Crystal  Space group  Case  Method  Remark  Result
fluorine substituting for oxygen in amorphous InGaZnO4  -  at an O site originally bonded to Ga at 1.88 Å, Zn at 2.06 Å, Ga at 2.15 Å, In at 2.18 Å  HISS  a learned potential made the glass; not checked against measurements; one site in one model; may include the glass's own relaxation  transition level ε(+/-) measured down from the CBM -0.88 eV
amorphous SiO2 with one OH group per six Si atoms (Si36O75H6 model)  -  one Ar atom, bottleneck of one cell, ring = 7 Si + 7 O, d(bottleneck center–nearest atom) = 2.17 Å in the unperturbed host, guest–host d_min = 2.69 Å for Ar···O  rev-vdW-DF2 on r2SCAN+rVV10 geometries  not checked against measurements; the glass is a bond-switching model  permeation energy barrier ΔE_perm (top of the easiest pathway through the glass, with the free gas as zero) 0.98 eV; ETS − E_min for diffusion (TS: highest point of the easiest path through the glass, min: lowest-energy site) 1.24 eV
bare α-Al2O3(0001)  -  Cl atom (bonded to B) of intact adsorbed BCl3, coverage 0.73 per nm²  HSE06 ΔSCF on r2SCAN+rVV10 geometries  its lab check passed, but had no case like this; at best metastable, as a reacted form is lower; a bond of the surface opens  Cl 2p3/2 core-level binding energy (CLBE, from the surface's pre-adsorption vacuum level, aligned to one measured peak) 205.03 eV
copper (Cu)  Fm-3m, no. 225  [011] step on the (100) surface, 1 ML high, unreconstructed  RPBE on rescaled PBEsol geometries  not checked against measurements; fitted to a few narrow terraces  prefactor A of the repulsive energy per unit length A/w² between steps a distance w apart 123 meV Å
a Si dangling bond (backed by three C) near the interface of Al2O3 on 4H-SiC(0001)  -  0.8 Å into the 4H-SiC from interface 1, the Si face, (0001), of 4H-SiC against Al2O3, total charge 0, reaction: Si• + H2O → Si-OH + H  r2SCAN+rVV10  one path at one site in one model; an end point may not be fully relaxed; not checked against measurements  relative energy of the initial state (zero: separated neutral dangling bond and H2O gas molecule) -0.42 eV
gas-phase protolysis Ru(C2H5)Cp(CO)2 + HCl → RuCpCl(CO)2 + C2H6  -  -  ωB97X-D3(BJ)  -  ΔSr(T = 298 K, P = 1 bar) 10.9 J/(mol K); zero-point energy difference (products minus reactants) 9.1 kJ/mol
Cs2Cu5Se4  Cmcm, no. 63  DFT-r2SCAN optimised structure, a0 < c0 < b0  r2SCAN with spin–orbit coupling  -  (ρ₀λ)_a, constant mean free path 19.3 ×10⁻¹⁶ Ω m²; ρ₀λ product along b (constant mean free path approximation) 729 ×10⁻¹⁶ Ω m²; ρλ along the c axis at constant λ 184 ×10⁻¹⁶ Ω m²; ρ0λ from the directionally averaged conductivity in the constant-mean-free-path approximation 51.3 ×10⁻¹⁶ Ω m²
amorphous indium gallium oxide with an atomic In:Ga ratio of 1:1  -  O atom (bonded to 1 In and 2 Ga at 1.86 to 2.13 Å), pristine structure from quench run 3  r2SCAN with semicore states  such values missed their lab check; a learned potential made the glass  ¹⁷O quadrupolar coupling constant C_Q 5.29 MHz